Simulation summary

* geikielite (MgTiO3) in R-3, on the r2SCAN structure: r²SCAN0 calculated smallest direct gap 6.41 eV; vs lab value: band gap = 3.7 eV (298 K)
* β-strontium carbodiimide, with r2SCAN cell and atomic positions: G₀W₀@HSE06 calculated smallest direct gap 6.83 eV
* antifluorite diberyllium carbide: r²SCANh calculated smallest direct gap 5.25 eV
* szomolnokite (FeSO4·H2O) in C2/c: B3LYP calculated smallest direct gap 4.16 eV